Calculated properties

La2Se3 [R-3c] / r²SCAN+rVV10 shifted to the HSE06 gap / photon energy at which the direct absorption coefficient reaches 1 μm⁻¹ 3.22 eV / calculated E_onset − Eg 0.11 eV / photon energy at which the direct absorption coefficient reaches 10 μm⁻¹ 3.34 eV / direct optical absorption coefficient α at λ = 589 nm 0.00 per μm / maximum theoretical PV efficiency for a 0.5-micrometer-thick absorber (direct absorption only) 2.6 %